compound  symmetry  theory  remark  total energy with respect to the C2/c structure [meV/atom]
cervantite (O2Sb)  -  SCAN  doubtful: it includes the strain energy of another functional's geometry  1.66
O2Si  P6222, No. 180  non-SCC DFTB (tight binding)  -  0.12
ferroelectric LiNbO3  R3c  WC  -  -52.12